Calculated properties

Q: What does HSE06 on r2SCAN geometries give for GaN (space group P63mc) (wurtzite structure, in hydrostatic tension) (remark: not checked against measurements)?
A: The ideal hydrostatic tensile strength (estimated at the r2SCAN peak strain) is 32.0 GPa.

Task: estimate the HSE06 on r2SCAN geometries result for InP (space group F-43m) (in hydrostatic tension) (remark: not checked against measurements).
Answer: ideal hydrostatic tensile strength (estimated at the r2SCAN peak strain) 10.7 GPa

Q: What does DFT-r2SCAN give for cubic Ta (elemental tantalum) (space group Im-3m, No. 229) (hydrostatic tensile loading) (remark: not checked against measurements; in r2SCAN an instability sets in before the peak)?
A: The theoretical strength in hydrostatic tension at the first true-stress peak is 38.4 GPa, the average engineering linear strain at the stress maximum is 18 % and the ratio of theoretical strength to triaxial modulus 3B is 0.063.

Task: estimate the DFT-r2SCAN result for rhombohedral LiTaO3 (lithium metatantalate) (space group R3c, No. 161) (LiNbO3-type structure, in hydrostatic tension) (remark: not checked against measurements).
Answer: theoretical strength in hydrostatic tension at the first true-stress peak 10.6 GPa, average engineering linear strain at the stress maximum 5.4 % and ratio of theoretical strength to triaxial modulus 3B 0.025

Task: estimate the DFT-PBEsol result for hexagonal AlN (aluminium nitride) (space group P63mc, No. 186) (hexagonal wurtzite, hydrostatic expansion) (remark: not checked against measurements; the crystal gives way abruptly).
Answer: theoretical strength in hydrostatic tension at the first true-stress peak 35.5 GPa and average engineering linear strain at the stress maximum 14 %

Task: estimate the DFT-r2SCAN result for hexagonal TaN (tantalum(III) nitride) (space group P-6m2, No. 187) (WC-type structure, in hydrostatic tension) (remark: not checked against measurements; in r2SCAN an instability sets in before the peak).
Answer: theoretical strength in hydrostatic tension at the first true-stress peak 59.8 GPa, average engineering linear strain at the stress maximum 16 % and ratio of theoretical strength to triaxial modulus 3B 0.055

Task: estimate the RPBE result for cubic Ir (iridium) (space group Fm-3m, No. 225) (hydrostatic tensile loading) (remark: not checked against measurements; in r2SCAN an instability sets in before the peak).
Answer: theoretical strength in hydrostatic tension at the first true-stress peak 45.5 GPa and average engineering linear strain at the stress maximum 12 %